DFT results

Task: estimate the optB88-vdW//rev-vdW-DF2 result for the reaction RuO(chd)* → Ru(chd)* + O* on Ru(10-11) (chd: 1,3-cyclohexadiene) (remark: the same calculation in rev-vdW-DF2 missed its lab check).
Answer: forward activation barrier from the adsorbed reactant 0.37 eV

Task: estimate the RPBE//rev-vdW-DF2 result for the reaction SiBrI* → SiBr* + I* on Si-terminated tetragonal MoSi2(112).
Answer: forward activation barrier from the adsorbed reactant 0.07 eV

Q: What does rev-vdW-DF2 give for the splitting of surface-bound Mo(NH)(OH) into surface-bound MoO(NH) and one hydrogen adatom on the (001) face of beta-Mo₂N terminated by molybdenum and nitrogen (remark: this method missed its lab check)?
A: The forward activation barrier from the adsorbed reactant is 0.89 eV.

Task: estimate the optB88-vdW//rev-vdW-DF2 result for the surface reaction cyclo[CH₂CH₂CH₂CHCH](ads) → cyclo[CH₂CH₂CHCHCH](ads) + H(ads) on Ir(211) (remark: the same calculation in rev-vdW-DF2 missed its lab check).
Answer: forward activation barrier from the adsorbed reactant 0.29 eV and apparent activation barrier, referenced to the gas-phase reactant -1.84 eV

Q: What does RPBE//rev-vdW-DF2 give for the reaction MoCl2* → MoCl* + Cl* on Mo(110) precovered with 6.2 I per nm² (1.12 nm² cell)?
A: The forward activation barrier from the adsorbed reactant is 0.42 eV, the transition-state energy relative to the separately adsorbed products is 0.79 eV and the change in transition-state energy from the clean surface, with both energies relative to the gas is 1.91 eV.

Task: estimate the r²SCAN+rVV10//rev-vdW-DF2 result for the reaction COH* → OH* + C* on Ni(111) (remark: the same calculation in rev-vdW-DF2 missed its lab check).
Answer: forward activation barrier from the adsorbed reactant 1.74 eV

Q: What does RPBE//rev-vdW-DF2 give for H atom transfer from adsorbed AlH(CH₃)₂ to the Al-terminated θ-CuAl₂(001) surface, leaving Al(CH₃)₂* (remark: the top lies below the separated reactants or products)?
A: The forward activation barrier from the adsorbed reactant is 0.40 eV and the apparent activation barrier, referenced to the gas-phase reactant is -0.57 eV.

Q: What does rev-vdW-DF2 give for Br atom transfer from adsorbed SiBrCH₃ to the Si-terminated TaSi₂(101̄2) surface, leaving SiCH₃* (remark: this method missed its lab check)?
A: The forward activation barrier from the adsorbed reactant is 0.13 eV.